Simulation summary

DFT-PBEsol predicts that yttrium chromite (space group Pm3̄m) (lattice fixed to that of YTiO₃) has a computed band gap of 0.00 eV.

DFT-PBEsol gives Zn₅S₂Se₂Te (space group Imm2) a volume of 22.1 Å³ per atom.

HSE06@PBE gives calcite-type gallium borate (space group R3̄c) (+3% biaxial strain parallel to (0001)) a computed band gap of 5.38 eV.

DFT-PBE predicts that bcc Fe (space group Im-3m) (+3% biaxial strain in the (001) plane) has a density of 7.887 g/cm³, a mean distance to the nearest neighbour of 2.483 Å, a shortest distance from Fe to its first shell of neighbours of 2.483 Å, a longest distance from Fe to its first shell of neighbours of 2.483 Å and a strain normal to the (001) plane of -2.789 %. Experiment gives unstrained Fe (α (bcc), Im-3m) a density of 7.86 g/cm³.

DFT (LDA) gives Mg₂HgZnO₄ (space group P4mm) (sheared by +3.6% between the [110] and [001] axes) (remark: doubtful) a density of states within about 0.2 eV of the Fermi level of 0.037 states/eV per atom.

PET-OMat-S (machine-learned potential) predicts that Hf2ZrTiN4 (space group P2/m) (-1% biaxial strain in the (001) plane) has a volume of 11.2 Å³ per atom.

PET-OMat-S (machine-learned potential) predicts that tungsten mononitride (space group P6̄m2) (lattice fixed to that of TaN) has a shear modulus (Hill average) of 95.50 GPa, a Young's modulus (Hill average) of 256.7 GPa, an elastic constant C11 of 445.0 GPa, an elastic constant C12 of 128.5 GPa, an elastic constant C13 of 214.5 GPa and an elastic constant C33 of 485.9 GPa. Experiment gives unstrained WN (phase not stated) a Young's modulus of 390 GPa (single crystal).

MACE-MPA-0 (machine-learned potential) predicts that W5Ge4Si6 (space group Cm) has a shear modulus (Hill average) of 169.1 GPa and a Young's modulus (Hill average) of 413.6 GPa.

hybrid DFT (HSE06) gives Cd2SnGeO6 (space group R3) (on the lattice of Zn2SnGeO6) a computed band gap of 3.00 eV.

DFT-PBEsol predicts that Ti₂NbVN₄ (space group C2/m) (+1.6% biaxial strain parallel to (100)) has a volume of 9.6 Å³ per atom.

DFT-PBEsol predicts that Cu6ZnGe (space group P-6m2) (+1.6% biaxial strain in the (0001) plane, other dimensions held) has a mean distance to the nearest neighbour of 2.581 Å, a shortest distance from Ge to its first shell of neighbours of 2.595 Å and a longest distance from Ge to its first shell of neighbours of 2.620 Å.

rSCAN gives Ag₃SbTe₄ (space group Pm3̄m) (remark: doubtful: it includes the strain energy of another functional's geometry) an energy of formation of 0.11 eV per atom.